Computed values

| crystal | space group | theory | plasma frequency ω$_p$ [eV] | RMS Fermi velocity [×10⁵ m/s] | product of electrical resistivity ρ and carrier mean free path λ [×10⁻¹⁶ Ω m²] | current spin polarization [%] |
|---|---|---|---|---|---|---|
| cubic silver magnesium chromium selenide AgMgCr$_4$Se$_8$ | F$\bar{4}$3m | r²SCAN | 1.61 | 2.36 | 46.4 | 51 |